Calculated properties

compound; system; method; remark; result
Mo((CH₃)₃CN) on the Mo(111) surface; -; rev-vdW-DF2; this method missed its lab check; formation energy referenced to solid Mo and gas-phase CH₄, NH₃ and H₂ 1.35 eV
O vacancy near the amorphous SiO₂/amorphous InGaZnO₄ interface; z = 0.8 Å into a-InGaZnO₄ (z = 0 at interface 1), bonding neighbors: 1 Ga, 1 In, 1 Si, EF = 0 at the a-InGaZnO₄ VBM, O₂ molecules as chemical potential reference; r2SCAN; "one site in one model; a lower structure may be missing; not checked against measurements"; E^f (q = +2) 0.70 eV
Si-terminated MoSi₂(101̄1) slab (hexagonal bulk structure) with COOH adsorbed; -; optB88-vdW//rev-vdW-DF2; "the same calculation in rev-vdW-DF2 missed its lab check; the surface itself rearranges"; formation energy E_f with respect to gaseous H₂O, CH₄ and H₂ 1.10 eV
c-C(O)CCHCHCCHCHCH₂/Rh(211); -; optB88-vdW//rev-vdW-DF2; the same calculation in rev-vdW-DF2 missed its lab check; formation energy E_f with respect to gaseous H₂O, CH₄ and H₂ 8.28 eV
O_i defect in amorphous In-Ga-Zn oxide, cation ratio In:Ga:Zn = 1:2:1; at a site where it rests at charge 0 as a peroxide ion, with O bonded to In at 2.14 Å, In at 2.20 Å, and O bonded to Zn at 2.01 Å, Zn at 2.21 Å, In at 2.25 Å, Fermi level at the conduction band minimum, against ½O2; HSE06; "a learned potential made the glass; not checked against measurements, and a related check on crystals missed; one site in one model"; "defect formation energy E^f[X^q] for q = 0 0.68 eV; defect formation energy E^f[X^q] for q = -2 -0.97 eV"
N on O's site in amorphous In-Ga oxide (In:Ga = 1:1); at an O site originally bonded to Ga at 1.85 Å, Ga at 1.88 Å, Ga at 2.04 Å, Fermi level at the conduction band minimum, against ½N2 and ½O2; DD-PBE0; "a learned potential made the glass; not checked against measurements, and a related check on crystals missed; one site in one model"; "defect formation energy E^f[X^q] for q = +1 5.18 eV; defect formation energy E^f[X^q] for q = -1 3.48 eV"
SiH₂CH₃(ads) on the mixed Sc–Si termination of ScSi(010) (unit cell edges c < a < b); -; optB88-vdW//rev-vdW-DF2; "the same calculation in rev-vdW-DF2 missed its lab check; the program warned about an electronic state"; formation energy E_f with respect to gaseous CH₄, SiH₄ and H₂ -0.71 eV
one N atom replacing one O atom in a-InGaZnO₄; Fermi energy at the conduction band edge, ½N₂ and ½O₂ reference states, O site formerly bound to Ga (1.82 Å), Zn (2.01 Å), In (2.11 Å); HISS; "a learned potential made the glass; not checked against measurements, and a related check on crystals missed; a single hole may be bound too weakly; one site in one model"; defect formation energy E^f[X^q] for q = 0 4.75 eV
(O₂)_i in a-InZnO (In:Zn = 1:3); at a site beside a void where it rests at charge 0 as a triplet O2 molecule, with O bonded to Zn at 2.36 Å, and O bonded to Zn at 2.31 Å, Fermi level at the conduction band minimum, against O2 gas; HSE06; "a learned potential made the glass; not checked against measurements, and a related check on crystals missed; without dispersion; one site in one model"; "defect formation energy E^f[X^q] for q = -1 1.49 eV; defect formation energy E^f[X^q] for q = -2 0.93 eV"
Ta(NH₂)Cl₄ adsorbate on an ε-TaN(101̄1) slab with N termination; -; r2SCAN+rVV10//rev-vdW-DF2; "the same calculation in rev-vdW-DF2 missed its lab check; a bond is so stretched that an adsorbate may be little more than its pieces; some starts fell apart, so it may be short-lived"; formation energy referenced to solid Ta and gas-phase HCl, NH₃ and H₂ -8.95 eV
F_i defect in amorphous In-Ga-Zn oxide, cation ratio In:Ga:Zn = 1:1:4; fluoride site in the -1 state, F bound to 2 Zn (1.96, 2.03 Å), EF at the CB edge, ref. ½F₂; HISS; "a learned potential made the glass; not checked against measurements; one site in one model"; defect formation energy E^f[X^q] for q = -1 -3.69 eV
Mo(NH₂)Cl₃ on Mo/N-terminated β-Mo₂N(001); -; rev-vdW-DF2; this method missed its lab check; formation energy referenced to solid Mo and gas-phase HCl, NH₃ and H₂ -5.96 eV
CHCN on Cu(111); -; RPBE//rev-vdW-DF2; the same calculation in rev-vdW-DF2 missed its lab check; formation energy E_f with respect to gaseous CH₄, NH₃ and H₂ 5.45 eV
SiH₂N(C(CH₃)(NCH(CH₃)₂))(CH(CH₃)₂) adsorbed at the CoSi(100) facet with mixed cobalt and silicon termination; -; rev-vdW-DF2; this method missed its lab check; formation energy relative to CH₄(g), NH₃(g), SiH₄(g) and H₂(g) 4.00 eV
CHNHC on Ni(111); -; rev-vdW-DF2; this method missed its lab check; formation energy E_f with respect to gaseous CH₄, NH₃ and H₂ 3.41 eV
Rh(CO)2 adsorbed on Si-terminated MnP-type RhSi(011) (axes b < a < c); -; optB88-vdW//rev-vdW-DF2; the same calculation in rev-vdW-DF2 missed its lab check; formation energy referenced to solid Rh and gas-phase CH₄, H₂O and H₂ 2.06 eV
near-interface Si vacancy in a pseudomorphic Si₀.₅Ge₀.₅/Si(001) heterostructure; 7.7 Å into the Si0.5Ge0.5 from interface 1, at a site bonded to 2 Ge + 2 Si, Fermi level at the VBM of Si0.5Ge0.5, against Si; r2SCAN; "one site in one model; not checked against measurements"; "E^f (q = 0) 2.92 eV; E^f (q = -1) 3.10 eV; E^f (q = -2) 3.51 eV"
cyclo[CH(SiI)CHCHCHCH] adsorbed on Si-terminated TaSi2(10-12); -; rev-vdW-DF2; this method missed its lab check; formation energy relative to HI(g), SiH₄(g), CH₄(g) and H₂(g) 3.55 eV
O vacancy near the amorphous HfO₂/amorphous InGaZn₄O₇ interface; z = 4.0 Å into a-InGaZn₄O₇ (z = 0 at interface 1), bonding neighbors: 1 In, 3 Zn, EF = 0 at the a-InGaZn₄O₇ VBM, O₂ molecules as chemical potential reference; HSE06; "one site in one model; a nearby site is lower; a lower state of another sort isn't counted; not converged with the cell's size; a lower structure may be missing; not checked against measurements"; E^f (q = +2) -1.49 eV
Ti(CH3CH(CH3)O)3 adsorbed on Si-terminated C54-TiSi2(111); -; rev-vdW-DF2; this method missed its lab check; formation energy referenced to solid Ti and gas-phase CH₄, H₂O and H₂ 1.27 eV
Ni(CH₂CHCH₂)(CH₂CHCH)* on Si-terminated NiSi₂(111); -; RPBE//rev-vdW-DF2; the same calculation in rev-vdW-DF2 missed its lab check; energy of formation from Ni(s), CH₄(g) and H₂(g) 6.64 eV
O_i defect in amorphous In-Ga-Zn oxide, cation ratio In:Ga:Zn = 3:1:1; at a site where it rests at charge 0 as a peroxide ion, with O bonded to Ga at 1.97 Å, In at 2.19 Å, and O bonded to Zn at 2.01 Å, In at 2.20 Å, Fermi level at the conduction band minimum, against ½O2; HSE06 (relaxed in HSE06); "a learned potential made the glass; not checked against measurements, and a related check on crystals missed; one site in one model; a lower form of another sort isn't counted"; defect formation energy E^f[X^q] for q = -1 1.16 eV
atomic O adsorbed on Ni/Si-terminated NiSi(111) precovered with 10.4 O per nm²; 1.16 nm² cell; rev-vdW-DF2; "this method missed its lab check on clean surfaces; the surface itself rearranges; the layer rearranges into a lower form than its reference; the layer has a lower arrangement that the search missed; the search may have missed a lower arrangement of the layer; may include a further rebuilding of the surface"; "formation energy (reference species: H₂O(g), H₂(g)) -1.56 eV; coverage-induced change in adsorption energy from the clean surface (positive if weaker) -0.27 eV"
a-InGaZnO (In:Ga:Zn = 1:4:1) with one O atom replaced by N; O site, host distances d(O–Zn) = 1.96, 1.98 Å, d(O–Ga) = 2.02 Å, d(O–In) = 2.17 Å, EF = E_CBM, μ = ½E(N₂) and ½E(O₂); HSE06; "a learned potential made the glass; not checked against measurements, and a related check on crystals missed; a single hole may be bound too weakly; one site in one model"; defect formation energy E^f[X^q] for q = 0 4.91 eV
an O vacancy in amorphous In-Ga oxide (In:Ga = 2:1); mean over 3 sites with 2 In + 2 Ga around the O site, Fermi level at the conduction band minimum, against ½O2; HSE06; "a learned potential made the glass; not checked against measurements; some of its traps are shallow in r2SCAN, and may ionise in a larger cell"; defect formation energy E^f[X^q] for q = 0 3.96 eV
Si/Ti-terminated Ti₅Si₃(0001) with adsorbed SiCl₂CH₃; -; RPBE//rev-vdW-DF2; "the same calculation in rev-vdW-DF2 missed its lab check; its magnetic state may differ from rev-vdW-DF2's; the program warned about an electronic state"; formation energy relative to CH₄(g), SiH₄(g), HCl(g) and H₂(g) -2.49 eV
CHCHCHCHC on Ru(101̄5); -; r2SCAN+rVV10//rev-vdW-DF2; the same calculation in rev-vdW-DF2 missed its lab check; formation energy (reference species: CH₄(g), H₂(g)) 3.90 eV
Co(CH2CHCH2)(CO)2 adsorbed on Co(0001); -; r2SCAN+rVV10//rev-vdW-DF2; "the same calculation in rev-vdW-DF2 missed its lab check; its magnetic state may differ from rev-vdW-DF2's"; formation energy referenced to solid Co and gas-phase CH₄, H₂O and H₂ 5.93 eV
O interstitial in amorphous In-Zn-O (In:Zn = 1:1); at a site where it rests at charge 0 as a peroxide ion, with O bonded to Zn at 2.16 Å, In at 2.18 Å, In at 2.30 Å, and O bonded to Zn at 2.16 Å, In at 2.16 Å, In at 2.39 Å, Fermi level at the conduction band minimum, against ½O2; DD-PBE0; "a learned potential made the glass; not checked against measurements, and a related check on crystals missed; one site in one model"; "defect formation energy E^f[X^q] for q = 0 0.93 eV; defect formation energy E^f[X^q] for q = -2 -1.06 eV"
Cl_i defect in amorphous In-Ga-Zn oxide, cation ratio In:Ga:Zn = 2:2:1; where the charge -1 state is a chloride ion with Cl bound to one Zn at 2.40 Å and one In at 2.54 Å, Fermi energy at the conduction band edge, relative to half a Cl₂ molecule; HSE06 (relaxed in HSE06); "a learned potential made the glass; not checked against measurements; one site in one model; includes a lasting rearrangement of the glass"; defect formation energy E^f[X^q] for q = -1 -0.46 eV
CCF on Ir(111); -; rev-vdW-DF2; this method missed its lab check; formation energy E_f with respect to gaseous CH₄, HF and H₂ 3.47 eV
N dopant at the O site of amorphous In-Ga-O with cation ratio In:Ga = 3:1; O site with d(O–Ga) = 1.82 Å and d(O–In) = 2.23, 2.24 Å in the defect-free cell, εF at CBM, μ = ½E(N₂) and ½E(O₂); HSE06; "a learned potential made the glass; not checked against measurements, and a related check on crystals missed; one site in one model"; "defect formation energy E^f[X^q] for q = +1 4.87 eV; defect formation energy E^f[X^q] for q = -1 3.93 eV"